DFT results

LiCuAgTeS$_3$I in P1 by PBE -> mean separation ⟨d⟩ between silver and its 4 closest neighbors 2.666 Å
Ag2TaNbO6 in C2 by PBE -> mean separation ⟨d⟩ between silver and its 4 closest neighbors 2.553 Å